Simulation summary

Within r²SCAN, D022 TaAl3 is found to have an a-axis length of 3.836 Å and a unit-cell edge length c of 8.504 Å. As measured, it has a = 3.84 Å (tI8).
Within r²SCAN, Br substituting for O in RuO2 [P42/mnm] (1 in 16) is found to have an a-axis length of 4.589 Å, a unit-cell edge length c of 3.143 Å, a mean dopant–neighbour distance over the 3 closest atoms of 2.298 Å and a change in cell volume per atom of 5.690 %.
Within r²SCAN, a Pb dopant on a Sb site in a sheet of GeSbTe3 (1 of 8 replaced) is found to have an a-axis length of 4.147 Å, a lattice constant b of 7.064 Å, a distance between the outermost atomic planes of 7.399 Å, a mean dopant–neighbour distance over the 6 closest atoms of 3.154 Å and a relative change in area per atom of 0.288 %.
A K dopant on a La site in rhombohedral perovskite LaAlO3 (1 of 8 replaced) was studied in GGA-PBEsol, where its a-axis length equals 5.344 Å, its unit-cell edge length c equals 13.07 Å, its mean dopant–neighbour distance over the 12 closest atoms equals 2.752 Å and its change in cell volume per atom equals -0.161 %.
Within r²SCAN, an As dopant on a Si site in ZrSiS [P4/nmm] (1 of 8 replaced) is found to have an a-axis length of 3.571 Å, a unit-cell edge length c of 8.088 Å, a mean dopant–neighbour distance over the 8 closest atoms of 2.703 Å and a change in cell volume per atom of 0.518 %.
Mg3In2Ga3 [C2/m] was studied in GGA-PBEsol, where its a-axis length equals 6.035 Å, its lattice constant b equals 17.82 Å, its unit-cell edge length c equals 4.190 Å, its D_calc equals 5.236 g cm⁻³, its average nearest-neighbour interatomic distance equals 2.959 Å and its mean bond length at the In site for 12-fold coordination equals 3.140 Å.
Within GGA-PBEsol, a (010)-oriented slab of Pd5Ag (slab thickness of about 12 Å) is found to have an a-axis length of 3.876 Å, a lattice constant b of 3.921 Å, an average nearest-neighbour interatomic distance of 2.737 Å and a distance between the outermost atomic planes of 9.753 Å.
Se substituting for O in Ba4O3 [P-43m] (1 in 12) was studied in r²SCAN, where its a-axis length equals 6.151 Å, its mean dopant–neighbour distance over the 4 closest atoms equals 3.094 Å and its change in cell volume per atom equals 4.520 %.
GeSi4C5 [C2] was studied in r²SCAN, where its a-axis length equals 9.930 Å, its lattice constant b equals 4.465 Å and its unit-cell edge length c equals 7.027 Å.
LaTeO [Cmce] was studied in r²SCAN, where its a-axis length equals 14.11 Å, its lattice constant b equals 6.358 Å, its unit-cell edge length c equals 6.349 Å, its D_calc equals 6.587 g cm⁻³, its average nearest-neighbour interatomic distance equals 2.553 Å and its mean bond length at the La site for 4-fold coordination equals 2.478 Å.
Within HSE, a Se dopant on a Br site (site 2 of 2) in RbK2SbBr6 [R3] (1 of 18 replaced) is found to have an a-axis length of 8.160 Å, a unit-cell edge length c of 21.14 Å, an average distance from the dopant site to its nearest neighbor of 2.479 Å and a change in cell volume per atom of -0.793 %.
A Zn dopant on a Ta site in Ta2Si [I4/mcm] (1 of 16 replaced) was studied in r²SCAN, where its a-axis length equals 6.175 Å, its unit-cell edge length c equals 5.014 Å, its mean dopant–neighbour distance over the 15 closest atoms equals 3.009 Å and its change in cell volume per atom equals -0.482 %.
A Cu dopant on an Au site (next to 11 Au and 1 Ti) in TiAu8 [I4/mmm] (1 of 24 replaced) was studied in r²SCAN, where its a-axis length equals 8.892 Å, its unit-cell edge length c equals 3.915 Å, its mean dopant–neighbour distance over the 12 closest atoms equals 2.875 Å and its change in cell volume per atom equals -1.118 %.
Sn substituting for Pd (site 2 of 2) in D022 TaPd3 [I4/mmm] (1 in 27) was studied in r²SCAN, where its a-axis length equals 3.892 Å, its unit-cell edge length c equals 8.118 Å, its mean dopant–neighbour distance over the 12 closest atoms equals 2.834 Å and its change in cell volume per atom equals 1.250 %.
Within GGA-PBEsol, a Be dopant on an Au site (next to 10 Au and 2 Sn) in zeta′-Au5Sn (1 of 20 replaced) is found to have an a-axis length of 5.111 Å, a unit-cell edge length c of 14.22 Å, a mean dopant–neighbour distance over the 12 closest atoms of 2.918 Å and a change in cell volume per atom of -0.741 %.
CaPd4Al6 [P-6m2] was studied in r²SCAN, where its a-axis length equals 7.228 Å and its unit-cell edge length c equals 4.077 Å.
MgScIrPt [P4mm] was studied in r²SCAN, where its a-axis length equals 3.229 Å and its unit-cell edge length c equals 6.159 Å.
Within r²SCAN, Ir4W4PO19 [Cm] is found to have an a-axis length of 13.41 Å, a lattice constant b of 7.513 Å and a unit-cell edge length c of 8.665 Å.
Within GGA-PBEsol, a Pb dopant on an Al site (next to 4 Cu) in CoCu3Al5 [C2] (1 of 20 replaced) is found to have an a-axis length of 5.656 Å, a lattice constant b of 5.663 Å, a unit-cell edge length c of 9.041 Å, a mean dopant–neighbour distance over the 4 closest atoms of 2.545 Å and a change in cell volume per atom of 1.973 %.
Within r²SCAN, a Hf dopant on an Y site in Y2Sc5InN8 [C2/m] (1 of 6 replaced) is found to have an a-axis length of 10.80 Å, a lattice constant b of 3.266 Å, a unit-cell edge length c of 11.27 Å, a mean dopant–neighbour distance over the 6 closest atoms of 2.246 Å and a change in cell volume per atom of -1.173 %.
Within GGA-PBEsol, a Sc dopant on an Y site in YB6 [Pm-3m] (1 of 4 replaced) is found to have an a-axis length of 4.078 Å, a mean dopant–neighbour distance over the 24 closest atoms of 3.051 Å and a change in cell volume per atom of 0.184 %.
An Au dopant on a Pd site in Pt5Pd3 [R-3m] (1 of 12 replaced) was studied in GGA-PBEsol, where its a-axis length equals 5.515 Å, its unit-cell edge length c equals 13.56 Å, its mean dopant–neighbour distance over the 12 closest atoms equals 2.779 Å and its change in cell volume per atom equals 0.528 %.
A Ga dopant on a Pt site (next to 3 Cu and 9 Pt) in Pt6Pd2Cu [P-6m2] (Ga doping level: 4.17%) was studied in r²SCAN, where its a-axis length equals 2.723 Å, its unit-cell edge length c equals 21.00 Å, its mean dopant–neighbour distance over the 12 closest atoms equals 2.723 Å and its change in cell volume per atom equals -0.281 %.
TiTaMoAl [P4mm] was studied in r²SCAN, where its a-axis length equals 3.274 Å and its unit-cell edge length c equals 6.106 Å.